Computed values

GGA-PBEsol gives MoTaN2 (P-6m2, no. 187) a bulk modulus of 365 GPa.
revPBE gives ordered Sn0.25Si0.75 (P3m1, no. 156) (same cell size and shape as GeSi3) a density of states within about 0.2 eV of the Fermi level of 0.112 states/eV per atom.